PBEsol run on β-Si3N4(0001) with 6.0 NH2 and 6.0 NH per nm², band of the Si-N stretch of NH2 bonded to Si (2 modes per cell) at the reacting site before the step N-H* + SiMe2(NMe2)2 → N-SiMe2(NMe2)* + HNMe2, 1.5 nm² cell (remark: not checked against measurements) finished: integrated IR absorption intensity per cell, polarised along the surface normal = 21 km/mol
rev-vdW-DF2 run on adsorbate-free Mo(110), band of the O-C stretch of CH bonded to two C and O (mixed with the C-C stretch of CH3 bonded to C; one mode per cell) at the reacting site after the step AlMe2(OiPr) → AlMe(OiPr)* + Me*, lateral cell size 1.1 nm² (remark: not checked against measurements; the product may have lower forms) finished: integrated IR absorption intensity per cell, polarised along the surface normal = 14 km/mol
r2SCAN+rVV10 run on bare Cu(111), band of the umbrella of CH3 bonded to C (one mode per cell) at the reacting site after the step EtSH → SEt* + H* (EtSH dissociates at a bond to H), 0.9 nm² cell (remark: not checked against measurements; the product may have lower forms) finished: integrated IR absorption intensity per cell, polarised along the surface normal = 0.0 km/mol
r2SCAN+rVV10 run on hydroxylated wurtzite ZnO(0001) surface at a bridging OH coverage of 5.6 nm⁻², band of the O-H stretch of OH bonded to three Zn (3 modes per cell) at the reacting site before the step O-H* + HfCl4 → O-HfCl3* + HCl, lateral cell size 1.1 nm² (remark: not checked against measurements; the slab has an unscreened polarization field) finished: integrated IR absorption intensity per cell, polarised along the surface normal = 5.3 km/mol
r2SCAN+rVV10 run on Ir(111), with a quarter layer of O in fcc hollows (2×2), band of the scissor of CH2 bonded to C and Ir (one mode per cell) at the reacting site after the step Ru(EtCp)2 → C14H17Ru* + H* (Ru(EtCp)2 dissociates at a C-H bond of an ethyl's CH3), lateral cell size 1.0 nm² (remark: not checked against measurements; the product may have lower forms) finished: integrated IR absorption intensity per cell, polarised along the surface normal = 0.1 km/mol
PBEsol run on α-cristobalite SiO2(101) surface with 4.9 single silanol groups per nm², band of the O-H stretch of hydrogen-bonded OH bonded to Si (one mode per cell) at the reacting site after the step O-Ru(C5H5)* + H2O → O-Ru(OH)* + CpH (earlier: RuCp2 binds at O-H and loses Cp as CpH), lateral cell size 1.6 nm² (remark: not checked against measurements; the product may have lower forms) finished: integrated IR absorption intensity per cell, polarised along the surface normal = 59 km/mol
rev-vdW-DF2 run on cubic (zinc-blende) ZnS(110) with H2S adsorbed two-thirds molecularly and one-third dissociatively as SH and H, at one molecule per surface Zn site, band of the S-H stretch of weakly hydrogen-bonded SH2 bonded to Zn (the higher in wavenumber of 2 such; one mode per cell) at the reacting site before the step S-H* + MoO2Cl2 → S-MoO2Cl* + HCl, lateral cell size 1.2 nm² (remark: not checked against measurements) finished: integrated IR absorption intensity per cell, polarised along the surface normal = 22 km/mol
rev-vdW-DF2 run on hydroxylated (0001) surface of α-Al2O3 at a bridging OH coverage of 15.3 nm⁻², band of the bend of OH bonded to two Al and Zn (mixed with the bend of OH bonded to two Al; the highest in wavenumber of 3 such; one mode per cell) at the reacting site after the step O-SiMe3* + ZnEt2 → O-ZnEt* + SiMe3Et (earlier: SiMe3(NMe2) binds at O-H and loses NMe2 as HNMe2), lateral cell size 1.4 nm² (remark: not checked against measurements; the product may have lower forms) finished: integrated IR absorption intensity per cell, polarised along the surface normal = 0.4 km/mol
r2SCAN+rVV10 run on bare GaAs(110), band of the As-Si stretch of Si bonded to As and three C (one mode per cell) at the reacting site after the step SiMe3(NMe2) → SiMe3* + NMe2*, 1.4 nm² cell (remark: not checked against measurements; the product may have lower forms) finished: integrated IR absorption intensity per cell, polarised along the surface normal = 7.8 km/mol
r2SCAN+rVV10 run on adsorbate-free Ru(0001), band of the C-H stretch of CH3 bonded to Ru and Si (the higher in wavenumber of 2 such; 2 modes per cell) at the reacting site before the step SiMe3* → SiMe2* + Me* (earlier: SiMe3(NMe2) dissociates at its bond to NMe2), lateral cell size 1.0 nm² (remark: not checked against measurements) finished: integrated IR absorption intensity per cell, polarised along the surface normal = 10 km/mol
PBEsol run on hydroxylated m-HfO2(-111) surface (OH coverage: 2.3 nm⁻² terminal, 2.3 nm⁻² bridging), band of the bend of OH bonded to two Hf (the higher in wavenumber of 2 such; one mode per cell) at the reacting site before the step O-H* + AlEt3 → O-AlEt2* + C2H6, lateral cell size 1.3 nm² (remark: not checked against measurements) finished: integrated IR absorption intensity per cell, polarised along the surface normal = 0.0 km/mol
PBEsol run on Si0.5Ge0.5(100)-(2×1), with one H on each dimer atom, band of the antisymmetric Hf-N stretch of N bonded to two C and Hf (mixed with the rock of CH3 bonded to N; symmetric N-C stretch of CH3 bonded to N; 2 modes per cell) at the reacting site after the step Si-H* + Hf(NMe2)4 → Si-Hf(NMe2)3* + HNMe2, 1.2 nm² cell (remark: not checked against measurements; one random arrangement of the alloy; the product may have lower forms) finished: integrated IR absorption intensity per cell, polarised along the surface normal = 0.2 km/mol
r2SCAN+rVV10 run on Si(100)-(2×1) with coadsorbed NH2 and H (one pair per dimer, all NH2 along one edge of the dimer row), band of the antisymmetric Hf-N stretch of N bonded to two C and Hf (mixed with the rock of CH3 bonded to C; rock of CH3 bonded to N; one mode per cell) at the reacting site after the step N-H* + Hf(NEtMe)4 → N-Hf(NEtMe)3* + HNEtMe, lateral cell size 1.2 nm² (remark: not checked against measurements; the product may have lower forms) finished: integrated IR absorption intensity per cell, polarised along the surface normal = 2.6 km/mol
r2SCAN+rVV10 run on hydroxylated (001)-oriented monoclinic ZrO2 surface with 7.5 × 10¹⁴ bridging OH/cm², band of the bend of OH bonded to two Zr (the 3rd highest in wavenumber of 4 such; 3 modes per cell) at the reacting site before the step O-H* + SiMe3(NMe2) → O-SiMe3* + HNMe2, lateral cell size 1.1 nm² (remark: not checked against measurements; less sure, as it couples to atoms that were held) finished: integrated IR absorption intensity per cell, polarised along the surface normal = 70 km/mol
PBEsol run on a-InGaZnO4 terminated by OH at an areal density of 6.9 nm⁻², band of the bend of OH bonded to Ga (one mode per cell) at the reacting site after the step O-SnMe3* + H2O → O-SnMe2(OH)* + CH4 (earlier: SnMe4 binds at O-H and loses Me as CH4), lateral cell size 1.2 nm² (remark: not checked against measurements; one small patch, and a learned potential made the glass; another conformer than in r2SCAN+rVV10; the product may have lower forms) finished: integrated IR absorption intensity per cell, polarised along the surface normal = 2.8 km/mol
r2SCAN+rVV10 run on bare Al(111), band of the antisymmetric deformation of CH3 bonded to Al (mixed with the antisymmetric deformation of CH3 bonded to Si; 2 modes per cell) at the reacting site after the step SiMe3* → SiMe2* + Me* (earlier: SiMe3(NMe2) dissociates at its bond to NMe2), 1.1 nm² cell (remark: not checked against measurements; the product may have lower forms) finished: integrated IR absorption intensity per cell, polarised along the surface normal = 0.1 km/mol
r2SCAN+rVV10 run on MgO(111) covered with bridging OH at 13.1 per square nanometre, band of the rock of CH3 bonded to N (the 2nd highest in wavenumber of 3 such; 3 modes per cell) at the reacting site after the step O-H* + Hf(NMe2)4 → O-Hf(NMe2)3* + HNMe2, lateral cell size 0.9 nm² (remark: not checked against measurements; the product may have lower forms) finished: integrated IR absorption intensity per cell, polarised along the surface normal = 5.7 km/mol
r2SCAN+rVV10 run on hydroxylated h-La2O3(0001) slab carrying 10.0 OH groups per nm², band of the umbrella of CH3 bonded to Si (3 modes per cell) at the reacting site after the step O-H* + SiMe3(NMe2) → O-SiMe3* + HNMe2, lateral cell size 1.2 nm² (remark: not checked against measurements; one of several forms of this termination; the product may have lower forms) finished: integrated IR absorption intensity per cell, polarised along the surface normal = 18 km/mol